Computed values

RPBE at r²SCAN's lattice gives the hydrogen–magnesium complex (H_{i}–Mg_{In}) in cubic InP (F-43m) (charge state 0, C_3v symmetry) (remark: the cell may be too small) a d(H–P) at the defect (64-atom host supercell, 1 k-point) of 1.418 Å and a d(Mg–H) at the defect (64-atom host supercell, 1 k-point) of 2.047 Å.